First-principles data

an O vacancy near the interface of amorphous La2O3 on amorphous SiO2, 5.8 Å into the amorphous La2O3 from interface 2, at a site bonded to 3 La / TASK (remark: one site in one model; a lower structure may be missing; the same calculation in HSE06 missed its lab check) / +2/+1 CTL referenced to the VBM of amorphous La₂O₃: 3.54 eV
O vacancy in the vicinity of the a-HfO₂/a-La₂O₃ interface, a-La₂O₃ side, 3.5 Å from interface 1, site with 4 La nearest neighbors / r²SCAN (remark: one site in one model; one charge is only metastable; the glass itself may hold the carrier; the defect moves or rebonds away from this site; includes a wider rearrangement of the stack; not converged with the cell's size; a lower structure may be missing; the same calculation in HSE06 missed its lab check) / +2/+1 CTL referenced to the VBM of amorphous La₂O₃: 3.74 eV